{"formula": "Mo3NiB3", "sg": "Cmcm", "case": "(131) surface, no spin", "xc": "r²SCAN", "surface energy σ [J m-2]": 3.24}
{"formula": "CuBeGaSe3", "sg": "P21, monoclinic", "case": "(100) facet", "xc": "r2SCAN+rVV10", "surface energy σ [J m-2]": 0.48}